Simulation summary

formula  system  functional  remark  change in oxygen K-edge X-ray absorption onset energy from that of the same atom without the defect [eV]  defect-induced shift of the same atom's O K-edge absorption centroid [eV]
amorphous InGaZnO4 generated with a cooling rate of 270 K/ps  O atom (of a hydroxyl; neighbours Zn at 2.08 Å (which has 4 O), In at 2.22 Å (6 O), In at 2.25 Å (6 O); H at 0.971 Å; 0.97 Å from the defect) at interstitial H (charge +1; as a hydroxyl; nearest metals In at 2.7 Å, Zn at 2.8 Å, In at 2.8 Å, In at 3.1 Å and In at 3.1 Å)  LAK with a full core hole on r2SCAN geometries  such values missed their lab check; a learned potential made the glass; includes a lasting rearrangement of the glass  2.31  1.23